DFT results

Q: What does PBEsol ΔSCF on HSE06 geometries give for a Si atom (bonded to 1 Cl at 2.06 Å and 3 Si at 2.32 to 2.41 Å; bonded to the added Cl; 0.8 Å into the Si from the interface) at a Si dangling bond (backed by three Si, a model of the Pb1 centre) with added Cl (charge 0; at the interface) in a stack of SiO2 on Si(001) (remark: atoms' shifts narrowly missed their lab check; one small model of the interface; the frozen core made Si's shifts 12% too large in test molecules)?
A: The Si 2p core-level shift (CLS) referenced to the same atom in the defect-free cell is 0.64 eV, the initial-state term of ΔE_B(Si 2p) relative to the same atom in the defect-free model is 0.67 eV and the final-state relaxation contribution to the Si 2p BE shift vs. the same atom with no defect is -0.03 eV.